SevenNet-0 (machine-learned potential) predicts that nitrogen incorporated on the oxygen sublattice in tetragonal ZrO₂ (1 out of 16) has a substitution energy E_sub of 5.10 eV.

DFT (LDA) predicts that a (110) film of Fe (about 11 Å thick, with Ir for the outermost Fe) (remark: doubtful) has a net spin moment of 0.00 μB per atom.

r²SCAN+D4 predicts that ilmenite AgBiO₃ has a heat of formation of -0.70 eV/atom.

DFT (r2SCAN) gives the (110) surface of cubic Na₃Bi (d_slab = 16.1 Å) an ionization potential of 3.30 eV.